Task: estimate the r2SCAN+DMFT on the frontier bands at 600 K, paramagnetic result for MgNbO3 (R3c) (bands: r2scan, kelvin: 600).
Answer: screened local moment along a single axis in paramagnetic frontier-band DMFT 1 μB